First-principles data

In4GaAsSb4 (R3m) by GGA-PBEsol -> formation energy -0.09 eV/atom
Na2TaBiO6 (R3) by GGA-PBEsol -> formation energy -1.91 eV/atom
Ba2SiSe4 (P21/m) by r²SCAN -> formation energy -1.71 eV/atom
RuH (Fm-3m) by r²SCAN+SOC (remark: doubtful: it includes the strain energy of another functional's geometry) -> formation energy 0.15 eV/atom
BaSe2O5 (C2/c) by LDA (remark: doubtful: it includes the strain energy of another functional's geometry) -> formation energy -1.74 eV/atom
AgInTeSe (P21) by MACE-MPA-0 (machine-learned potential) -> formation energy -0.34 eV/atom
MgPb2S2Se (P3m1) by r²SCAN -> formation energy -0.93 eV/atom
Pt2Cu3 (P4/mmm) by AM05 (remark: doubtful: it includes the strain energy of another functional's geometry) -> formation energy -0.10 eV/atom
Ag2Cr2TiSe6 (P-31m) by r²SCAN (remark: doubtful: it includes the strain energy of another functional's geometry) -> formation energy -0.74 eV/atom
Ta3Fe3Co5Sn (Cm) by PET-OMat-S (machine-learned potential) -> formation energy -0.16 eV/atom
Ta6Mo2W3Co (Immm) by r²SCAN+rVV10 -> formation energy -0.10 eV/atom
Zr5Rh4Cu (P4/mmm) by r²SCAN+SOC (remark: doubtful: it includes the strain energy of another functional's geometry) -> formation energy -0.67 eV/atom